Simulation summary

DD-RSH-CAM gives O vacancy in smithsonite (ZnCO3) (space group R-3c) a double acceptor level (-/2-) above E$_{v}$ of 7.37 eV and a double acceptor level (-/2-) below E$_{c}$ of 0.83 eV. r2SCAN predicts that the (0001) surface plane of CeMgGa (space group P$\bar{6}$2m, No. 189) (top layer Ce$_{3}$Ga, then Mg$_{3}$Ga$_{2}$) has a work function Φ of 3.06 eV. r2SCAN+rVV10 predicts that the (1 $\bar{1}$ 1) surface plane of ordered Sb$_{2}$Se$_{2.625}$S$_{0.375}$ (space group P$\bar{1}$, No. 2) (top layer 4 Se, then 3 Se, from the bulk band edges) has an ionization potential (IP) of 5.79 eV. HSE06 gives the (0 0 1) surface plane of Sm$_{2}$Ta$_{2}$O$_{7}$Cl$_{2}$ (space group C2/m, No. 12) (top layer a half layer of O, then Cl, from the bulk band edges) (remark: 4f levels left out) an ionization potential (IP) of 9.53 eV. HSE06 gives Al on Ge's site in Ge3Si13 (space group P1) (site 1a at 0.5 0.82 0.06) an acceptor level (0/-) above E$_{v}$ of 0.03 eV and an acceptor level (0/-) below E$_{c}$ of 1.07 eV. r2SCAN gives the In$_{Hf}$-Nb$_{Hf}$ complex in baddeleyite-type HfO$_{2}$ an acceptor level (0/-) above E$_{v}$ of 3.39 eV and a double acceptor level (-/2-) above E$_{v}$ of 4.04 eV. r2SCAN predicts that a V$_{C}$[0] center in Co$_{2}$C (space group Pnnm, No. 58) (C-rich) has an E$_{f}$ of 0.41 eV. r2SCAN gives the (0 1 0) surface plane of Y$_{2}$IrO$_{6}$ (space group P2$_{1}$/c, No. 14) (top layer O, then O and Y) an outward relaxation of surface O atoms relative to the slab center of -0.10 Å.